Simulation summary

fcc Cu (311) surface, 12.8 Å thick film
functional: DFT (PBE)
remark: doubtful: it includes the strain energy of another functional's geometry
surface energy σ: 1.91 J m⁻²
experimental value: Cu (Fm-3m): mean surface energy = 1.67 J/m²

Hf1 La2 O7 Ti1 (space group Imma)
functional: MACE-MPA-0 (machine-learned potential)
G$_{Hill}$: 85.38 GPa
polycrystalline Young's modulus (Hill): 220.9 GPa
highest Γ-point phonon frequency of the simulation cell: 709.5 cm-1
enthalpy of mixing ΔH$_{mix}$ from the Fd$\bar{3}$m end members La$_2$Ti$_2$O$_7$ and La$_2$Hf$_2$O$_7$: 0.981 meV per atom
Poisson's ratio (Hill): 0.294
longitudinal acoustic velocity (polycrystalline average): 6.565 km s⁻¹